At the optB88-vdW level, a La_Sc center in ScAgZn₂ intermetallic [Fm-3m, no. 225] (site fraction 1/8) shows a DOS near EF (about ±0.4 eV) of 0.431 states/eV per atom.
According to HSE03, a Zn_Pt center (site 3 of 4) in MoPt₉In₂ intermetallic [P4/mmm, no. 123] (site fraction 1/18) has a DOS near EF (about ±0.4 eV) of 0.450 states/eV per atom.
At the SOGGA level, Ti₄AuSiN₂ [P-6m2, no. 187] shows a DOS near EF (about ±0.4 eV) of 0.514 states/eV per atom.
According to r2SCAN+SOC, a Bi_Sc center in ScCoBN [P4/nmm, no. 129] (site fraction 1/8) has a DOS near EF (about ±0.4 eV) of 0.319 states/eV per atom.